DFT results

Ge₂SSe in Pmn2₁, no. 31 was studied in mBJ, where its electron effective mass equals 0.35 m_e.

KMnCO₃F in P6̄m2, no. 187 was studied in DFT (LDA) (remark: not the ground state), where its electron effective mass equals 2.53 m_e.

PbCdSSe in Pmm2, no. 25 (on the lattice of PbZnSSe) was studied in DFT (r2SCAN), where its electron effective mass equals 0.43 m_e.

CdHgZn3Te5 in Cc was studied in DFT-PBE, where its electron effective mass equals 0.04 m_e.